Q: What does DFT-PBEsol give for Hg2SiSe4 (I-42m)?
A: The lowest optical phonon at the zone centre (negative if imaginary) is 33.86 cm⁻¹.

Q: What does PET-OMat-S (machine-learned potential) give for the Mo-Cr compound Mo3Cr2 (P4/mmm)?
A: The lowest optical phonon at the zone centre (negative if imaginary) is 63.51 cm⁻¹.

Task: estimate the MACE-MPA-0 (machine-learned potential) result for indium gallium nitride (In3GaN4) (R-3m).
Answer: formation energy 0.21 eV/atom

Task: estimate the SCAN+rVV10 result for FeAsP (P2/m).
Answer: hole mass (harmonic mean over directions) 0.494 m_e